According to rev-vdW-DF2, trigonal Pb2CGe [P3m1, #156] has a formation energy of 1.01 eV/atom.
According to DFT (LDA), rhombohedral Ga2TeS [R-3m, #166] (remark: doubtful: it includes the strain energy of another functional's geometry) has a formation energy of -0.36 eV/atom.
At the PET-OMAD-S (machine-learned potential) level, orthorhombic Ba2AuSbSe4 [Pmmm, #47] shows a formation energy of -0.86 eV/atom.
According to DFT-PBEsol, FePt3B4 [Cm] has a formation energy of -0.05 eV/atom.